Q: What does optPBE-vdW give for orthorhombic KAuO₂ [Cmcm, no. 63] ((001)-plane biaxial strain: +1.5%)?
A: The energy relative to the unstrained cell is 1.333 meV/atom and the mean in-plane stress, positive in tension is 0.940 GPa.

Q: What does PET-OMat-S (machine-learned potential) give for L12 TiCo₃ [Pm-3m, no. 221] ((110)-plane biaxial strain: -2.4%)?
A: The energy relative to the unstrained cell is 15.72 meV/atom and the mean in-plane stress, positive in tension is -9.761 GPa.

Q: What does r2SCAN give for Li10N3Br [P-6m2] (+1% biaxial strain in the (0001) plane)?
A: The energy relative to the unstrained cell is 0.638 meV/atom and the mean in-plane stress, positive in tension is 1.300 GPa.

Q: What does WC give for Al6P5As [P-4m2] (+1.6% uniaxial strain along [001])?
A: The energy relative to the unstrained cell is 1.353 meV/atom and the uniaxial stress, positive in tension is 1.338 GPa.

Q: What does SevenNet-l3i5 (machine-learned potential) give for PbSc2RuO6 [R3] (-1% biaxial strain in the (0001) plane)?
A: The energy relative to the unstrained cell is 1.733 meV/atom and the mean in-plane stress, positive in tension is -2.120 GPa.

Q: What does MACE-MPA-0 (machine-learned potential) give for rhombohedral SrZrN₂ [R-3m, no. 166] (under biaxial strain of +3.6% in the (0001) plane, other dimensions fixed)?
A: The energy relative to the unstrained cell is 40.47 meV/atom and the mean in-plane stress, positive in tension is 11.19 GPa.

Task: estimate the r2SCAN result for trigonal Mg₂SiO₄ [P-3m1, no. 164] ((0001)-plane biaxial strain: +3%).
Answer: energy relative to the unstrained cell 13.28 meV/atom and mean in-plane stress, positive in tension 6.420 GPa

Task: estimate the PBEsol result for tetragonal NaCuC₂ [P4/mmm, no. 123] ((110)-plane biaxial strain: +2%).
Answer: energy relative to the unstrained cell 10.03 meV/atom and mean in-plane stress, positive in tension 4.506 GPa

Q: What does rev-vdW-DF2 give for γ-InSe [R3m, no. 160] (+1.5% uniaxial strain parallel to [1-100])?
A: The energy relative to the unstrained cell is 1.003 meV/atom and the uniaxial stress, positive in tension is 0.766 GPa.

Task: estimate the Tersoff (force field) result for orthorhombic SiC [Imm2, no. 44] (under biaxial strain of +2.25% in the (010) plane, other dimensions fixed) (remark: doubtful: it relaxed to a cell whose proportions differ from the given one's by over 8%).
Answer: energy relative to the unstrained cell 17.84 meV/atom and mean in-plane stress, positive in tension 11.73 GPa

Task: estimate the rVV10 result for trigonal Sn₂As₂Te₅ [P-3m1, no. 164] ((0001)-plane biaxial strain: +1%).
Answer: energy relative to the unstrained cell 1.327 meV/atom and mean in-plane stress, positive in tension 0.674 GPa

Q: What does HSE06 give for tetragonal Pt₅Au [P4/mmm, no. 123] ((001)-plane biaxial strain: +2.4%) (remark: doubtful)?
A: The energy relative to the unstrained cell is 0.202 meV/atom.

Q: What does PBEsol give for ScGaAlN3 [P3m1] (+1.5% biaxial strain in the (0001) plane, other dimensions held)?
A: The energy relative to the unstrained cell is 7.406 meV/atom and the mean in-plane stress, positive in tension is 8.427 GPa.

Task: estimate the r2SCAN+SOC result for trigonal Rb₂TeO₃ [P321, no. 150] ((0001)-plane biaxial strain: +1.5%).
Answer: energy relative to the unstrained cell 1.818 meV/atom and mean in-plane stress, positive in tension 0.824 GPa

Task: estimate the r2SCAN+D4 result for tetragonal Ga₃B₄P₇ [I-4m2, no. 119] (under biaxial strain of -3% in the (100) plane, other dimensions fixed).
Answer: energy relative to the unstrained cell 29.85 meV/atom and mean in-plane stress, positive in tension -11.38 GPa

Task: estimate the r2SCAN-L result for B4 ZnO (shear strain of +4.5% between the [0001] and [11-20] directions).
Answer: energy relative to the unstrained cell 2.821 meV/atom and shear stress 1.606 GPa